Simulation summary

HSE06 fit to orders gives TaMoO₄ (space group I4₁md, No. 109) (transition: Néel) a mean-field Néel temperature by the fit to orders in HSE06 of 89 K, a Curie-Weiss temperature by the fit to orders in HSE06 of -211 K and a magnon bandwidth by the fit to orders in HSE06 of 21 meV.
HSE06 fit to orders predicts that iron(II,III) oxide (Fe₃O₄) (space group Cc, No. 9) (transition: Néel) has a mean-field Néel temperature by the fit to orders in HSE06 of 795 K and a Curie-Weiss temperature by the fit to orders in HSE06 of -619 K.
HSE06 fit to orders predicts that K₂CuCl₄ (space group P4₂/mnm, No. 136) (transition: Néel) has a mean-field Néel temperature by the fit to orders in HSE06 of 8 K and a Curie-Weiss temperature by the fit to orders in HSE06 of -14 K.
HSE06 fit to orders gives Mn₄Al₂B₄O₁₂Te (space group I4̄2m, No. 121) (transition: Néel) a mean-field Néel temperature by the fit to orders in HSE06 of 40 K, a Curie-Weiss temperature by the fit to orders in HSE06 of -94 K, a magnon bandwidth by the fit to orders in HSE06 of 5 meV and a magnon speed by the fit to orders in HSE06 of 2.0 km/s.